First-principles data

At the PBEsol level, Sn diffusion in bulk hcp Ru (remark: the same calculation in r2SCAN missed its lab check) shows a migration barrier of the pair of substitutional Sn and a vacancy on Ru sites of 2.62 eV.
At the r²SCAN level, Sn diffusion along the coincidence interface of Ru(0001) with Ti-terminated TiN(111) (16:13 heterointerface supercell, azimuthal angle 13.9°, misfit strain of 0.3% and 0.3% accommodated in TiN) (remark: this method missed its lab check; an idealized interface) shows a migration barrier of the pair of substitutional Sn and a vacancy on Ru sites (along [2-1-10]) of 2.43 eV and a migration barrier of the pair of substitutional Sn and a vacancy on Ru sites (along [01-10]) of 2.43 eV.